Computed values

[HSE12] SnGeTe3 (Ima2), (010) surface, 18.9 Å film (remark: doubtful): density of states within about 0.2 eV of the Fermi energy = 0.134 states/eV per atom
[HSE06 hybrid DFT] AlCuNi2 (I4/mmm), Pb dopant on an Al site, site fraction 1/8: density of states within about 0.4 eV of the Fermi energy = 0.246 states/eV per atom
[HSE06 hybrid DFT] RbTe (P-62m), neutral Rb interstitial, 36-atom cell: net μ_spin per cell = 1 μB, max. atomic spin moment ms = 0.105 μB
[BLYP] (110)-oriented Ag2MgTeSe4 surface (Imma), 13.9 Å thick layer: vacuum work function = 4.46 eV